Rh2TaMg(110) surface (P4/mmm), t_film = 4.3 Å by PBEsol => workfunction 4.3 eV
NiCoRhIr(11-20) surface (R3m), t_film = 7.9 Å by LDA => workfunction 4.7 eV
AuLaBa2(110) surface (P4mm), t_film = 11.1 Å by HSE06 => workfunction 2.4 eV
HfNbPd, (100) film, about 8 Å thick (on the ordered crystal's own axes), with Pt for the outermost Pd by PBEsol => workfunction 3.8 eV
In2CuSb2(001) surface (P21/c), t_film = 11.2 Å by HSE06 => workfunction 3.9 eV
HfNb2B4 (Immm), (100) surface, 7.9 Å film by PBEsol => workfunction 4.1 eV
SnZrSe4 (P2/m), free-standing 2D crystal, 2 ML by rev-vdW-DF2 => workfunction 6.1 eV
RhSr6Sb2, thin film exposing the (10-10) face, film thickness ~8 Å, plane indexed on the ordered lattice, Ca replacing the outermost Sr atoms by HSE06 => workfunction 2.8 eV
AuCaSb, thin film exposing the (10-10) face, approximately 8 Å thick, with In on the outermost Au sites by PBEsol => workfunction 4.5 eV
Sc2HfP2 (P4/mbm), (100) surface, 13.8 Å film by PBEsol => workfunction 3.8 eV
MoMn2Al (P4/mmm), (110) surface, 4.2 Å film by vdW-DF-C09 (remark: doubtful) => workfunction 4.6 eV
Cd2Cu9Ca(100) surface (P4/mbm), t_film = 12.4 Å by LDA => workfunction 4.4 eV
Y4InSe3 (I4/mmm), (100) surface, 14.5 Å film by PBEsol => workfunction 3.3 eV
GaCo3Ti2(10-10) surface (P-3m1), t_film = 3.5 Å by r2SCAN (remark: doubtful) => workfunction 3.9 eV
Fe4Pt3Pd2 (C2/m), (001) surface, 15.3 Å film by TM => workfunction 4.9 eV
Al5Cu4Rh, thin film exposing the (110) face, film thickness ~9 Å, {310}-oriented with respect to the parent cubic axes by r2SCAN => workfunction 4.3 eV
Sn2Mg(110) surface (C2/m), t_film = 9.2 Å by LDA => workfunction 4.0 eV
LaScCu4 (P6/mmm), (10-10) surface, 3.7 Å film by HSE06 => workfunction 4.1 eV
ScNi5Al4 (P4/mmm), (110) surface, 6.1 Å film by HSE06 => workfunction 4.4 eV
AlZn5Ag4(110) surface (P4/mmm), t_film = 7.9 Å by r2SCAN => workfunction 4.3 eV
In3Te (Pnma), (001) surface, 9.7 Å film by r2SCAN => workfunction 3.9 eV
NiAs-type TiSe(11-20) surface, t_film = 6.7 Å by r2SCAN+SOC => workfunction 4.0 eV
AgHfSc(001) surface (Pnma), t_film = 18.1 Å by r2SCAN+SOC => workfunction 3.8 eV
Ni5SiSe2 (I4/mmm), free-standing 2D crystal, number of layers: 1 by rVV10 => workfunction 4.7 eV